DFT results

B2NP (R3m), (0001) biaxial strain, ε = -1%
functional: PET-MAD-S 1.6 (machine-learned potential)
strain energy per atom: 2.748 meV atom⁻¹
direction-averaged in-plane stress σip (positive for tension): -5.049 GPa

NaLiS2 (P63/mmc)
functional: HSE06@PBE
calculated band gap: 2.39 eV

ordered Ga0.5Al0.5As0.25Sb0.75 (P-4m2)
functional: PBE
calculated band gap: 0.51 eV

SnSi2O6 (C2), +1% strain along the [100] axis, no transverse cell relaxation
functional: MACE-MPA-0+D3(BJ) (machine-learned potential)
strain energy per atom: 0.262 meV atom⁻¹
uniaxial stress (tension positive): 0.606 GPa

MgInB2C2 (Pmm2)
functional: revTPSS
average volume per atom: 11.7 Å3/atom

Cs6OBr4 (R-3c)
functional: PBEsol
formation energy from the elements: -1.70 eV/atom

MnS (Cmc21), uniaxially strained by +1.5% along [100]
functional: LDA
total magnetic moment per atom: 0.00 Bohr magnetons per atom

Ca2TiBiO6 (Fm-3m)
functional: LDA
density of states within about 0.2 eV of the Fermi energy: 0.188 states/eV per atom